Calculated properties

Within DFT (r2SCAN), Li2Ge in P6/mmm, No. 191 is found to have a volume of 15 Å³ per atom.
Within DFT (r2SCAN), ZnGa2Se4 in C2/m is found to have a mean electron effective mass of 0.55 electron masses.